Computed values

single Ru adatom at a square-microfaceted A step of Ru(0001) whose edge has Sb in every third site; transition-state theory on PBEsol (remark: the same calculation in r2SCAN+rVV10 missed its lab check on barriers; the adatom is metastable, as it's lower once it enters or rearranges the surface; functionals disagree on its spin; the added element's arrangement is assumed; the prefactor is assumed, and may be tenfold off); rate per path of descending the step by exchange (25 °C) 130000 s⁻¹; rate per path of descending the step by exchange (100 °C) 3.9e+06 s⁻¹; rate per path of descending the step by exchange (250 °C) 1.9e+08 s⁻¹; rate per path of descending the step by exchange (400 °C) 1.7e+09 s⁻¹